r2SCAN run on Na2BiCuCl6 (R3, No. 146) finished: mass density = 3.40 g/cc, energy above the convex hull of competing phases = 16 meV atom⁻¹, cohesion energy = 3.02 eV per atom
r²SCAN+rVV10 run on RbBi2Br7 (P-1, No. 2) finished: mass density = 5.05 g/cc, energy above the convex hull of competing phases = 6 meV atom⁻¹, cohesion energy = 2.70 eV per atom
r²SCAN+rVV10 run on Y3Ru2Ge3 (Cmcm, No. 63) finished: mass density = 7.17 g/cc, energy above the convex hull of competing phases = 4 meV atom⁻¹, cohesion energy = 5.68 eV per atom, DOS at EF = 0.38 per eV per atom
r²SCAN+D4 run on HoO(IO3) (Pca21) finished: mass density = 7.17 g/cc, energy above the convex hull of competing phases = -29 meV atom⁻¹
r²SCAN+D4 run on Ga2AlSe3Br2 (P-3m1, No. 164) finished: mass density = 4.33 g/cc
rev-vdW-DF2 run on KInI2 (P4/mmm, No. 123) finished: mass density = 4.53 g/cc
r2SCAN run on Mo6Be2C7 (R3m, No. 160) finished: mass density = 7.85 g/cc, energy above the convex hull of competing phases = 17 meV atom⁻¹, cohesion energy = 6.47 eV per atom, DOS at EF = 0.20 per eV per atom
r²SCAN+U run on NiMnO2 (Fd-3m, No. 227) finished: mass density = 6.06 g/cc, energy above the convex hull of competing phases = 12 meV atom⁻¹